DFT results

formula	case	theory	Co-Cl bond length (bond that breaks during the reaction) [Å]	bond order (Mayer) of the Co–Cl bond broken on going from reactants to products	Si-H bond length (bond that breaks during the reaction) [Å]	bond order (Mayer) of the Si–H bond broken on going from reactants to products	Co-H internuclear distance for the bond formed in going from reactants to products [Å]	Mayer bond index of the Co-H bond that the reaction creates
product complex of the gas-phase ligand exchange Co(tmeda)Cl2 + SiH(CH3)3 → CoH(tmeda)Cl + SiCl(CH3)3	quartet; tmeda: tetramethylethylenediamine	ωB97X-D3(BJ)	4.75	0.00	3.75	0.00	1.61	0.90